DFT results

interstitial H near the SiO2/4H-SiC interfaces on both polar faces, 1.6 Å into the amorphous SiO2 from interface 1, the Si face, (0001), of 4H-SiC against SiO2, bonded to 1 O at charge +1, bonded to 1 Si at charge -1 | HSE (remark: one site in one model; the H stays a proton, with its electrons on the stack's own atoms; this method missed its lab check) | isotropic Si-29 hyperfine coupling of the atom with the most spin (charge state 0) -31.5 MHz